Q: What does r2SCAN+rVV10 give for an isolated Ni adatom on Cu(110) under 3% biaxial compressive strain?
A: The shortest interatomic distance to Cu at the top of the lowest hopping barrier is 2.28 angstrom, the height above the topmost atom of the clean surface at the saddle point of the lowest-barrier hop is 0.83 angstrom, the net atomic charge from Bader analysis at the saddle of the easiest hop is -0.10 e and the adatom local spin magnetic moment, magnitude, by Hirshfeld analysis at the saddle of the minimum-barrier hop is 0.25 μB.